rhombohedral Ti₈O₁₃ in No. 148 was studied in derived from Berry phases for the Born charges (r2SCAN+U), where its largest principal value of Z*(Ti) equals 6.69 e.